Calculated properties

Q: What does r²SCAN give for tetragonal Pt2CoGa (I4/mmm)?
A: The density of electronic states at ε_F is 0.25 per eV per atom.

Q: What does r²SCAN give for Ti4GeN2 (Cmcm)?
A: The spectral reflectance R(λ) at 450 nm is 43 %, the spectral reflectance R(λ) at 550 nm is 50 %, the spectral reflectance R(λ) at 633 nm is 55 % and the spectral reflectance R(λ) at 650 nm is 55 %.